the aqueous etch step in which H2O, aided by ethylenediamine (en), breaks the Si-O bond of the SiO₂ model cluster Si(OH)₃-OSiH₃ (microsolvated by 3 extra waters, 1 mol/L etchant, associative route) was studied in PBE0-D3(BJ)/SMD//B3LYP-D4 (remark: this method missed its lab check), where its Gibbs energy barrier at 25 °C (largest rise from the reactants or any minimum reached first) equals 57.7 kJ/mol and its log10 of the Eyring rate per bond in s⁻¹ (25 °C, 1 mol/L of etchant) equals 2.7.

the breaking of the silicon-silicon bond in Si(SiH₃)₂(OH)-SiH₃ (a molecular model of silicon) by the OH⁻ ion in water (1 further explicit water, etchant at 1 mol/L, associative path) was studied in LC-ωPBE-D3(BJ)/SMD//B3LYP-D4 (remark: this method missed its lab check; with so few waters the separated reactants lie too high, so the etchant seems too reactive), where its Gibbs energy barrier at 25 °C (largest rise from the reactants or any minimum reached first) equals 59.6 kJ/mol and its log10 of the Eyring rate per bond in s⁻¹ (25 °C, 1 mol/L of etchant) equals 2.4.

Si-O bond breaking by F⁻ in the water-solvated Si(CH₃)(OH)₂-OH cluster model of a low-dielectric-constant organosilicate (microsolvated by 3 extra waters, 1 mol/L etchant, associative route) was studied in ωB97M-V/SMD//B3LYP-D4 (remark: this method missed its lab check), where its Gibbs energy barrier at 25 °C (largest rise from the reactants or any minimum reached first) equals 84.0 kJ/mol, its log10 of the Eyring rate per bond in s⁻¹ (25 °C, 1 mol/L of etchant) equals -1.9 and its log10 of the second-order Eyring rate constant per bond in L mol⁻¹ s⁻¹ (25 °C, dilute limit) equals -1.9.

Within ωB97M-V/SMD//B3LYP-D4, the reaction of HF₂⁻ with Ge(GeH₃)₂(OH)-H (a germanium cluster model) in water that breaks the Ge–H bond (3 additional explicit H₂O, etchant at 1 mol L⁻¹, alternative pathway (direct, no adduct) rather than the lowest found) (remark: this method missed its lab check; ωB97M-V's barriers for Ge and SiGe are far above those from measured etch rates) is found to have a Gibbs energy barrier at 25 °C (largest rise from the reactants or any minimum reached first) of 120.6 kJ/mol.